hybrid DFT (HSE06) gives the (11-20) facet of rhombohedral ordered AlAs0.5Sb0.5 in R3m, no. 160 (14.6 Å thick layer) an electron affinity (EA) of 4.3 eV.
PBE+D2 gives a sheet of 2H-SnS2 in P-3m1 (1 layer) an ionization potential (IP) of 6.8 eV. When SnS2 (P-3m1) is measured, the ionisation energy is 6.54 eV.
PET-OMat-S (machine-learned potential) predicts that Nb4Zn2AgAl6Si3 in Pmm2 has a formation enthalpy of -0.3 eV per atom.
r2SCAN+D3(BJ) predicts that the (010) facet of monoclinic ordered In0.5Ga0.5As in Cm, no. 8 (4.1 Å thick layer) (remark: doubtful: it includes the strain energy of another functional's geometry) has a surface formation energy of 0.6 J m⁻².
DFT (PBEsol) predicts that a neutral vacancy on the indium sublattice in monoclinic CdInAlO4 in Cm, no. 8 (-1.6% biaxial epitaxial strain on (11-20) (ordered-phase indexing), 28-atom simulation cell) has an average outward breathing displacement of the defect's nearest neighbours of 0.176 Å and a maximum atomic displacement in the host lattice of 0.274 Å.
DFT (PBEsol) gives antimony substituting for germanium (site 1 of 4) in orthorhombic PbSi4CGe4 in Imm2, no. 44 (5% Sb-doped) a density of states within about 0.4 eV of the Fermi energy of 0.195 states/eV per atom.
DFT (LDA) gives a (001) film of MnTe2 (about 8 Å thick, with Sn for the outermost Mn) a density of states within about 0.2 eV of the Fermi energy of 0.508 states/eV per atom, a spin polarisation near the Fermi level of 16.34 % and a largest local spin magnetic moment μ_spin of 3.489 μB.
DFT (PBE) gives arsenic substituting for germanium in tetragonal MoGeSi in I4mm, no. 107 (1 out of 9) an a of 3.278 Å, a c-axis length of 8.102 Å, an avg. dopant–NN distance (10 neighbors) of 2.698 Å and a change in cell volume per atom of 0.280 %.
DFT (PBEsol) predicts that the (11-20) facet of rhombohedral PbCdTe2 in R-3m, no. 166 (9.0 Å thick layer) has a surface formation energy of 0.3 J m⁻².
MACE-MPA-0 (machine-learned potential) predicts that monoclinic Zn4Sn3GeO12 in Cm, no. 8 (remark: doubtful: the cell and its end members may not have kept one structure) has a mixing enthalpy with respect to Ibam ZnGeO3 and Ibam ZnSnO3 of 3.601 meV per atom.
DFT (PBEsol) gives the (100) surface of LaCu2Ge2 in I4/mmm (4.2 Å film) a nearest-neighbor distance averaged over all atoms of 2.529 Å, a film thickness (nucleus to nucleus) of 2.343 Å and a shortest interatomic distance d_min of 2.406 Å.
DFT (PBE) predicts that a neutral vacancy on the silicon sublattice in FeSi-type OsSi (in the osmium-rich limit, using a cell of 32 atoms) has a defect formation energy of 1.9 eV.
DFT (PBE) gives the (100) surface of Lu2Si3N4O3 in P-421m (7.6 Å film) an ionization potential (IP) of 4.5 eV.
DFT (r2SCAN) gives HfZrSe2Te2 in P3m1 a density of states within about 0.4 eV of the Fermi energy of 0.131 states/eV per atom.
SevenNet-0 (machine-learned potential) predicts that trigonal La3Ti2AlO9 in P-3m1, no. 164 has a formation enthalpy of -3.3 eV per atom.
DFT (PBE) gives AlGaSb2 in P-4m2 a cell volume per atom of 30 Å³/atom.